{"compound": "PbSn2Te3", "space_group": "Immm", "system": "(100) surface, 9.0 Å film", "method": "WC", "valence band maximum below the vacuum level [eV]": 4.5}